DFT-r2SCAN run on Ni4AuPdRh2Ge4 (I4mm) finished: density = 10.65 g/cm³, mean distance to the nearest neighbour = 2.386 Å, lattice constant a = 5.091 Å, lattice constant c = 12.44 Å, mean distance from Pd to its 13 nearest neighbours = 2.832 Å, mean distance from Au to its 13 nearest neighbours = 2.837 Å
HSE06+D3 run on CO2 (P42/mnm) finished: lattice constant c = 4.818 Å, density = 1.613 g/cm³, mean distance to the nearest neighbour = 1.162 Å, shortest distance from O to its first shell of neighbours = 1.162 Å, longest distance from O to its first shell of neighbours = 1.162 Å; vs measured: CO2 (solid, Pa-3): density = 1582 kg/m³ (183 K)
HSE06+D3 run on Li2HfI6 (R-3) finished: volume = 34.9 Å³ per atom
WC run on Heusler AlPd2Zr finished: density of states within about 0.2 eV of the Fermi level = 0.688 states/eV per atom, mean Fermi velocity = 3.938 10⁵ m/s
DFT-PBEsol run on SnGeSi2O8 (Cmmm) finished: hole mass (harmonic mean over directions) = 1.326 m_e, shear modulus (Hill average) = 144.5 GPa, Young's modulus (Hill average) = 363.3 GPa, Poisson's ratio (Hill average) = 0.257, longitudinal speed of sound in a polycrystal = 8.877 km/s
rVV10 run on Ga2Te2S3 (C2/m) finished: bulk modulus = 24 GPa
DFT-r2SCAN run on BaSr5SSe3Te2 (Cm), -0.8% uniaxial strain along [100] (remark: without LO-TO splitting) finished: highest zone-center phonon = 192 cm⁻¹
MACE-MPA-0 (machine-learned potential) run on Ge3Si6C (Cm) (remark: without LO-TO splitting) finished: highest zone-center phonon = 477 cm⁻¹
DFT-HSE06 run on CsNaH2I4 (I422) finished: lowest optical phonon at the zone centre (negative if imaginary) = -72.80 cm⁻¹
DFT-HSE06 run on SrAuAs (P-6m2), on the lattice of SrAuP finished: density of states within about 0.2 eV of the Fermi level = 0.201 states/eV per atom, mean Fermi velocity = 4.433 10⁵ m/s
DFT-PBEsol run on AgPt2Ta (I4/mmm), on the lattice of HfPt2Ag finished: phonon-limited resistivity at 300 K = 37.0 μΩ cm
DFT-r2SCAN run on AlB6N4P3 (R3m), +3% biaxial strain in the (0001) plane finished: lowest optical phonon at the zone centre (negative if imaginary) = 104.4 cm⁻¹